| formula | case | theory | lattice constant a [Å] | density [g/cm³] | mean distance to the nearest neighbour [Å] | shortest distance from Ni to its first shell of neighbours [Å] | longest distance from Ni to its first shell of neighbours [Å] | strain normal to the (111) plane [%] | experiment |
|---|---|---|---|---|---|---|---|---|---|
| Ni | biaxially strained by +2.4% in the (111) plane | DFT-PBE | 3.557 | 8.673 | 2.483 | 2.483 | 2.546 | -1.413 | unstrained Ni (Fm-3m): a = 3.52 Å; unstrained Ni (cubic, Fm-3m): density 8.9 g/cm³ (293 K) |